Simulation summary

1. ordered Ta₀.₅Nb₀.₅Co₂ in F4̄3m, without spin polarization: DFT-PBEsol DOS near E_F (about ±0.2 eV) 1.526 states/eV per atom, E − E(FM start) 0.57 meV per Co atom
2. ilmenite-type manganese metastannate, (0001)-plane biaxial strain: -3%: DFT (LDA) max. atomic spin moment m_s 4.671 μB
3. Sr3MgPtO6 in R-3c, +1.6% uniaxial strain along [1-100], other dimensions held: HSE06@PBE calculated minimum direct energy gap 4.553 eV
4. Mg₂SiGeO₆ in R3: LAK average electron effective mass 0.40 mₑ
5. In₂GaP₂As in P3m1: LAK V/N 26 Å^3/atom
6. CdZnSSe in Pmm2: DFT-PBEsol average electron effective mass 0.10 mₑ
7. rutile hafnium dioxide: DFT-PBEsol (remark: doubtful: it includes the strain energy of another functional's geometry) formation enthalpy -3.6 eV atom⁻¹; vs lab value: HfO2 (phase not stated): formation enthalpy -3.78 eV/atom
8. Cu₂Ga₂S₃Se in P1, ordered, space group C2, 50% unlike pairs: PET-OMat-S+D3(BJ) (machine-learned potential) V/N 19 Å^3/atom
9. CaCdF₄ in R3̄m, (101̄0)-plane biaxial strain: +1.5%: DFT (LDA) V/N 13 Å^3/atom
10. Mg₄AsCl₅ in P6̄2m: DFT-PBEsol average electron effective mass 0.30 mₑ
11. Ba₂PbSnO₆ in Fm3̄m: RPBE (remark: doubtful) polycrystalline P-wave velocity 5.095 km/s, polycrystalline transverse sound velocity 3.074 km/s, Debye temperature Θ_D from the average sound velocity 397.9 K
12. MoSeTe in R3m: LDA (VWN) average electron effective mass 0.53 mₑ
13. CuBS2 in I-42d, +2.4% biaxial strain in the (001) plane: DFT (LDA) average electron effective mass 0.43 mₑ
14. NbW₂Mo in Cmm2, (010)-plane biaxial strain: -3%: DFT-PBEsol lattice parameter a 3.076 angstrom, lattice parameter b 4.618 angstrom, c 8.710 angstrom, density 14.94 g/cm3, average nearest-neighbor distance 2.646 angstrom, smallest first-neighbour distance of tungsten 2.629 angstrom
15. CsRbF2 in P4/mmm: DFT (LDA) calculated band gap E_g 5.1 eV
16. Sc3GaN4 in R-3m: DFT-PBEsol (remark: doubtful: the gap is so narrow that the bands may be inverted) average electron effective mass 0.34 mₑ